Formula & Case & Theory & Remark & d_N–N [Å] & ω_max of the defect (harmonic, host fixed) [cm^-1] & avg. Bader charge per atom of that N [e] \\
\hline
single N₂ molecule in an interstitial position in low-density (4.75 g/cm³) amorphous InGaZnO₄ & charge 0, as an N2 molecule, with N bonded to no metal, and N bonded to Zn at 2.30 Å & r2SCAN & a learned potential made the glass & 1.092 & 2431 & 0.01 \\
an interstitial N2 molecule in amorphous In-Ga-Zn oxide (In:Ga:Zn = 1:1:2) & charge 0, as an N2 molecule, with N bonded to no metal, and N bonded to no metal & r2SCAN & a learned potential made the glass & 1.097 & 2362 & -0.04 \\
molecular N₂ interstitial defect in a-Ga₂O₃ & charge: 0, species: N₂ molecule, metal–N bonds: none & r2SCAN & a learned potential made the glass & 1.094 & 2388 & -0.04 \\
an interstitial N2 molecule in amorphous In2O3 & charge 0, as an N2 molecule, with N bonded to no metal, and N bonded to no metal & r2SCAN & a learned potential made the glass & 1.096 & 2364 & -0.05 \\
interstitial N₂ molecule in 2:1:3 amorphous In-Ga-Zn oxide (ratio In:Ga:Zn) & charge 0, as an N2 molecule, with N bonded to Zn at 2.48 Å, and N bonded to Zn at 2.41 Å & r2SCAN & a learned potential made the glass & 1.100 & 2313 & -0.07 \\
interstitial N₂ molecule in 3:1:1 amorphous In-Ga-Zn oxide (ratio In:Ga:Zn) & charge: 0, species: N₂ molecule, metal–N bonds: none & r2SCAN & a learned potential made the glass & 1.094 & 2388 & -0.04 \\